First-principles data

Crystal  Symmetry  Method  B_0 [GPa]
W3Ir2Ni  P4/mmm  r2SCAN  329
Bi2CN2O2  No. 194  MACE-MPA-0 (machine-learned potential)  109